DFT results

crystal; case; method; remark; net growth per cycle of iridium at a deposition temperature of 300 °C [atoms/nm²]
Ir(EtCp)(CO)2/HI thermal ALD of Ir on Ir(111) with an additional H2 pulse at the end of each cycle; doses: 10 Pa for 2 s then 100 Pa for 10 s then 100 Pa for 10 s, with 5 s purges; a mean-field microkinetic model on r²SCAN+rVV10//rev-vdW-DF2 (worse than guessing on published processes); "this model missed its lab check; the precursor already loosens a ligand as it lands; the model has no sink for the precursor's carbon, so any that stays limits growth; self-limited growth, with solid C favoured"; 0.24